First-principles data

Crystal	Space group	Method	Result
CaMnFeC2	No. 119	DFT (r2SCAN)	calcium electric field gradient (V_zz) -2.57 ×10²¹ V/m²; electric field gradient asymmetry η at the calcium nucleus 0.00; modulus of the calcium nuclear quadrupole coupling e²Qq/h 2.54 MHz; Ca NQR frequency ν_NQR (highest line) 0.544 MHz; manganese electric field gradient (V_zz) 5.85 ×10²¹ V/m²; electric field gradient asymmetry η at the manganese nucleus 0.00
magnesium bromide chloride	No. 11	r2SCAN+rVV10	magnesium electric field gradient (V_zz) 0.195 ×10²¹ V/m²; electric field gradient asymmetry η at the magnesium nucleus 0.15; modulus of the magnesium nuclear quadrupole coupling e²Qq/h 0.939 MHz; Mg NQR frequency ν_NQR (highest line) 0.280 MHz; bromine electric field gradient (V_zz) 2.50 ×10²¹ V/m²; electric field gradient asymmetry η at the bromine nucleus 0.98